DFT (r2SCAN) predicts that tetragonal ordered Mg0.4Cd0.6S (I-4m2, No. 119) has a bulk modulus of 61 GPa.